Calculated properties

r2SCAN meta-GGA gives an IrRu₃Y₂(0001) slab in No. 194 (terminated by half a layer of Ir, with Y beneath) an out-of-plane displacement of outer iridium atoms (positive away from the slab centre) of -0.24 angstrom.

r2SCAN+rVV10 predicts that an isolated Si solute atom in 1T-titanium(IV) telluride in No. 164 (remark: it replaces Ti) has a heat of solution ΔH_sol at the solubility limit of 0.70 eV and a ΔV on adding the solute of 5.9 Å³ per solute atom.

r2SCAN meta-GGA predicts that a RuVAs(311) slab in No. 216 (V-terminated, with As beneath) has an E_vac − EF of 4.46 eV.

r2SCAN meta-GGA gives the (110) surface of Al3TiN4 in Pm-3m (ending in half a plane of Al2N2 over AlTiN2) an E_vac − EF of 2.99 eV.

r2SCAN+rVV10 with HSE06 band edges predicts that F on Se's site in Ag2GaAlSe4 in I-4 (in the growth that favours it most) has a formation energy at the VBM for charge state +1 of 1.18 eV and a formation energy at the VBM for charge state -1 of 3.35 eV.

r2SCAN meta-GGA gives the (100) surface of La2MnAgAs2O2 in P-4m2 (ending in LaAgAsO over LaMnAsO) an E_vac − EF of 3.45 eV.

r2SCAN+rVV10 predicts that a Nb₄AlTe₄Se₄(111) slab in No. 216 (Nb-terminated, with 3 Se beneath and, on the other side, Al-terminated, with Se beneath) has a surface energy γ̄ (mean of top and bottom surfaces) of 0.67 J m⁻² and a half the trace of the mean surface stress tensor (tensile positive) of 0.1 N/m.

r2SCAN+rVV10 with HSE06 band edges predicts that a Ga-on-Te antisite (Ga_Te) in chalcopyrite copper gallium ditelluride has a number of unpaired electrons in the -1 charge state of 0.00 and a number of unpaired electrons in the -2 charge state of 1.

r2SCAN with HSE06 band edges gives a Sr atom occupying an Ag lattice site (Sr_Ag) in AlZnAgF₆ in No. 163 (remark: further charges may be stable) a number of unpaired electrons in the +1 charge state of 0.00 and a number of unpaired electrons in the 0 charge state of 1.

r2SCAN meta-GGA gives a W₂CuLi₂O₈(21̄0) slab in No. 2 (terminated by O (out of CuO₄), with LiO₂, W, CuO₃ (out of CuO₄) and W beneath, from the bulk band edges) an IP of 7.74 eV.

r2SCAN+rVV10 with HSE06 band edges gives C on N's site in ThNI in P4/nmm (in the growth that favours it most) (remark: further charges may be stable) a formation energy at the VBM for charge state +3 of -2.87 eV, a formation energy at the VBM for charge state +2 of -1.27 eV, a formation energy at the VBM for charge state +1 of 0.82 eV, a formation energy at the VBM for charge state 0 of 1.56 eV and a formation energy at the VBM for charge state -1 of 2.84 eV.

r2SCAN+rVV10 predicts that a random solid solution of Cd₀.₃₇₅Zn₀.₆₂₅GeAs₂ in No. 122 has an E_mix of 7.7 meV atom⁻¹, an alloy interaction parameter of 0.131 eV per shared site, a crystallographic density Dx of 5.46 g cm⁻³ and a departure of the cell volume from Vegard's law (positive if larger) of 0.0 %.